Calculated properties

SCAN+rVV10 gives Ca3Sc3Si2TaO14 (P321, No. 150) (remark: doubtful: it includes the strain energy of another functional's geometry) an energy of formation of -3.52 eV per atom.